Computed values

At the DFT (r2SCAN) level, triclinic Al₃BO₆ (P1̄) shows a shear modulus of 160.1 GPa and a Young's modulus of 386 GPa.